Simulation summary

With r2SCAN+rVV10, we obtain for As$_2$NbO$_8$Sb (Pc) (spin polarisation off) an energy of formation of -1.82 eV/atom.